According to transition-state theory on RPBE//r2SCAN+rVV10, the etch step (*Si)3SiBr + Br2(g) → (*Si)2SiBr2 + *SiBr (Br2 breaking the Si-Si back bond) on Si(111):H (1 H per top Si) (1.15 nm² cell) (remark: r2SCAN+rVV10 missed its lab check on barriers; a lower path may exist) has a log10 of the forward rate per vacant site (s⁻¹) from the gas at a reactant partial pressure of 1 Torr and 25 °C of -30.5, a log10 of the forward rate per vacant site (s⁻¹) from the gas at a reactant partial pressure of 1 Torr and 250 °C of -16.6 and a log10 of the forward rate per vacant site (s⁻¹) from the gas at a reactant partial pressure of 1 Torr and 600 °C of -9.1.